GGA-PBEsol gives the (111) Mn₈N surface (Fm3̄m) (16.5 Å thick) (remark: doubtful) a surface energy per unit area of 3.2 J/m². MACE-MPA-0 (machine-learned potential) gives the (100) Cd₅HgTe₆ surface (C2) (13.8 Å thick) a surface energy per unit area of 0.2 J/m². PET-OMat-S (machine-learned potential) gives the (110) surface of WNi2 (Immm) (6.4 Å film) a surface energy per unit area of 2.5 J/m². HSE gives the (100) surface of Ti5Zn2Al (I4/mmm) (5.9 Å film) (remark: doubtful: it includes the strain energy of another functional's geometry) a surface energy per unit area of 1.9 J/m².